Simulation summary

Crystal & System & Functional & Remark & Result \\
\hline
SiF(ads) on TiSi$_2$(111) (C54 phase, Si termination) with a precoverage of 8.8 Si/nm² & 1.36 nm² of surface per periodic cell & rev-vdW-DF2 & this method missed its lab check on clean surfaces; an adsorbed state may be short-lived & change in adsorption energy from the clean surface (positive if weaker) 0.29 eV \\
wurtzite ZnO with Sc on 4.17% of the cation sites and compensating vacancies on 2.08% of the cation sites & stress-free, one quasi-random Zn45Sc2O48 cell & r2SCAN+rVV10 & - & mean Born effective charge of Zn (perpendicular to c) 2.08 e; mean Born effective charge of Zn (along c) 2.12 e; mean Born effective charge of Sc (perpendicular to c) 3.26 e; mean Born effective charge of Sc (along c) 3.49 e; mean Born effective charge of O (perpendicular to c) -2.09 e; mean Born effective charge of O (along c) -2.13 e \\